DFT results

| crystal | symmetry | system | method | surface energy γ [J/m²] |
|---|---|---|---|---|
| Ga2Rh3V | P4/mmm, no. 123 | (110) surface, 4.0 Å thin film | PBEsol | 2.11 |
| BaSrAl2 | Cmcm | (110) surface, 8.8 Å film | PBEsol | 0.67 |